[vdW-DF2] GaAlPt₄Lu₄ (space group C2/m, no. 12) (remark: doubtful: it includes the strain energy of another functional's geometry): energy of mixing ΔE_mix (reference states: Lu₂Pt₂Al and Lu₂Pt₂Ga, both in space group Immm) = -3.064 meV atom⁻¹